Simulation summary

Q: What does r²SCAN+D3(BJ) give for neutral vanadium on the bismuth site (site 2 of 2) in Bi$_{4}$V$_{2}$O$_{11}$ [P$\bar{1}$] (34-atom cell, chemical potentials of the pure elements) (remark: doubtful: it includes the strain energy of another functional's geometry)?
A: The formation enthalpy is -1.97 eV.